Computed values

We ran DFT-PBEsol on body-centered cubic Nb (at a pressure of 8 GPa) and found that its DOS within ~0.2 eV of EF is 1.462 states/eV per atom and its average electron speed at the Fermi level is 5.840 10⁵ m/s. When Ga2Cu (#164) is calculated with DFT (r2SCAN), the DOS within ~0.2 eV of EF is 0.248 states/eV per atom and the average electron speed at the Fermi level is 11.39 10⁵ m/s. When MgSnO2 (#115) is calculated with SCAN (remark: doubtful), the DOS within ~0.2 eV of EF is 0.045 states/eV per atom. We ran optB86b-vdW on B2 W0.5Mo0.5 (#221) and found that its DOS within ~0.2 eV of EF is 0.535 states/eV per atom, its intraband plasma frequency ωp (isotropic average) is 7.480 eV and its bulk resistivity × MFP, directional mean is 7.048 10⁻¹⁶ Ω m². We ran SCAN on B1 ScSe and found that its DOS within ~0.2 eV of EF is 0.565 states/eV per atom and its average electron speed at the Fermi level is 7.005 10⁵ m/s. We ran PW91 on NiAs-type SnCu (uniaxial strain ∥ [0001]: +2%) and found that its DOS within ~0.2 eV of EF is 0.345 states/eV per atom, its average electron speed at the Fermi level is 11.55 10⁵ m/s, its E_strain is 2.661 meV atom⁻¹ and its uniaxial stress (tension positive) is 2.127 GPa. When bcc Sr is calculated with DFT (LDA), the DOS within ~0.2 eV of EF is 0.832 states/eV per atom, the average electron speed at the Fermi level is 3.320 10⁵ m/s, the intraband plasma frequency ωp (isotropic average) is 2.689 eV and the bulk resistivity × MFP, directional mean is 30.10 10⁻¹⁶ Ω m². When β-LiAg (#221) (+2% biaxial strain parallel to (110)) is calculated with DFT (LDA), the DOS within ~0.2 eV of EF is 0.290 states/eV per atom, the average electron speed at the Fermi level is 10.16 10⁵ m/s, the intraband plasma frequency ωp (isotropic average) is 7.788 eV, the bulk resistivity × MFP, directional mean is 9.142 10⁻¹⁶ Ω m², the E_strain is 2.434 meV atom⁻¹ and the average in-plane stress (tensile positive) is 1.549 GPa. When theta-TaN (uniaxial strain ∥ [1-100]: +1.5%) is calculated with DFT-PBEsol, the DOS within ~0.2 eV of EF is 0.033 states/eV per atom, the E_strain is 4.246 meV atom⁻¹ and the uniaxial stress (tension positive) is 8.581 GPa. We ran DFT (r2SCAN) on A15 Ti3Sb and found that its DOS within ~0.2 eV of EF is 1.525 states/eV per atom. When InSbNAs (#156) (using the InGaNAs cell parameters) is calculated with DFT (r2SCAN), the DOS within ~0.2 eV of EF is 0.271 states/eV per atom. We ran DFT-PBEsol on YB6 (#221) and found that its DOS within ~0.2 eV of EF is 0.121 states/eV per atom, its shear modulus (VRH average) is 80.13 GPa, its Hill-averaged Young's modulus is 208.9 GPa, its elastic modulus C11 is 470.9 GPa, its elastic modulus C12 is 30.87 GPa and its elastic modulus C44 is 34.24 GPa. As measured, it has a Young's modulus of 383 GPa.